First-principles data

Compound  Space group  System  Theory  Remark  Result
cubic HfCrFeAl  F-43m, No. 216  substitutional zinc impurity at the iron site, 1 in every 8 substituted  GGA-PBEsol  -  substitution energy 1.5 eV
Mg2CdZn3S6  P31m  -  evGW0@PBEsol  -  calculated band gap 3.7 eV
monoclinic VNbO4  C2/c, No. 15  neutral vacant oxygen site (3-fold site), supercell size: 24 atoms  HSE06 hybrid DFT  -  calculated largest energy gap near the Fermi level 1.370 eV; calculated energy gap between occupied and unoccupied states 1.370 eV; total spin magnetic moment of the cell 8 μB; largest on-site spin moment 2.037 μB
orthorhombic VNiGe(001) surface  Pnma, No. 62  t_film = 10.5 Å  r2SCAN meta-GGA  -  N(E) within ~0.2 eV of EF 0.782 states/eV per atom
TiPdAu2  Pmmn  (100) surface, 9.4 Å film  GGA-PBEsol  -  workfunction 4.9 eV
orthorhombic La2Cu5PdNi4  Cmmm, No. 65  -  r2SCAN meta-GGA  -  calculated band gap 0.0 eV
rhombohedral Co4ZnSi3  R3, No. 146  neutral antisite zinc on the cobalt sublattice (next to 6 Co, 5 Si and 2 Zn), 32-atom host supercell, chemical potentials taken from the elemental phases  DFT-LDA  doubtful: it includes the strain energy of another functional's geometry  E_form 0.9 eV
triclinic Cu4P3Se4  P-1, No. 2  substitutional arsenic impurity at the phosphorus site (site 2 of 3), 1 in every 12 substituted  HSE06 hybrid DFT  -  calculated largest energy gap near the Fermi level 1.660 eV; calculated energy gap between occupied and unoccupied states 1.660 eV
CeC3O6H3  R3m  neutral C vacancy, 26-atom cell  GGA-PBEsol  -  average outward movement of the atoms coordinating the defect site -0.326 angstrom; largest displacement magnitude among host-lattice atoms 1.540 angstrom
tetragonal Y2IrPt3Al4  P-4m2, No. 115  -  GGA-PBEsol  -  N(E) within ~0.4 eV of EF 0.544 states/eV per atom
trigonal Co10NiCu  P3m1, No. 156  -  r2SCAN meta-GGA  -  N(E) within ~0.4 eV of EF 0.721 states/eV per atom; spin polarization ratio near the Fermi energy -66.37 %; largest on-site spin moment 1.960 μB
full-Heusler Co2MnGa  -  -  PBEsol+DMFT  -  largest screened d-shell local moment in the paramagnetic phase 3.242 μB; largest instantaneous d-shell moment m_inst 3.464 μB
monoclinic ordered CdS0.75Te0.25  Cm, No. 8  -  r2SCAN meta-GGA  -  lowest photon energy hν with α ≥ 10 μm⁻¹ 2.909 eV; reflectance at 589 nm 21.01 %; refractive index at 589 nm 2.674; Im(ñ) at 589 nm 0.210; refractive index at 193 nm 1.710; Im(ñ) at 193 nm 1.886
rhombohedral TiCu2Al4(11-20) surface  R3m, No. 160  t_film = 5.6 Å  GGA-PBEsol  -  N(E) within ~0.2 eV of EF 0.543 states/eV per atom
orthorhombic ZrNiSi  Imm2, No. 44  -  DFT-LDA  -  calculated band gap 0.0 eV
trigonal Mg2HfPt3(10-10) surface  P-3m1, No. 164  t_film = 7.9 Å  GGA-PBEsol  -  N(E) within ~0.2 eV of EF 0.485 states/eV per atom
trigonal Ni3Ga2Al  P-3m1, No. 164  substitutional zinc impurity at the gallium site, 1 in every 12 substituted  GGA-PBEsol  -  substitution energy 0.2 eV
BaSr2CrF8  P-1  -  PBEsol+SOC  -  largest on-site spin moment 3.637 μB; maximum magnitude of the site-projected orbital moment 0.022 μB
tetragonal NiPtAl4  P4/mmm, No. 123  -  HSE06 hybrid DFT  -  calculated band gap 0.0 eV
In3Al2NP4  Cm  (010) surface, 3.9 Å film  HSE06 hybrid DFT  -  E_surf 0.6 J m⁻²
TaAl6  -  (101) film, about 8 Å thick ({771} on the underlying cubic axes), with Cu for the outermost Al  r2SCAN meta-GGA  -  workfunction 4.2 eV
HfMn2Pt9  P4/mmm  -  r2SCAN meta-GGA  -  formation energy per atom -0.7 eV atom⁻¹
trigonal Ba2SrS3(10-10) surface  P-3m1, No. 164  t_film = 11.4 Å  HSEsol  -  CBM depth below vacuum 2.1 eV
orthorhombic V2NiRh  Cmcm, No. 63  -  SG4  doubtful: it includes the strain energy of another functional's geometry  mixing energy relative to VRh and VNi in the Cmmm structure 12.05 meV/atom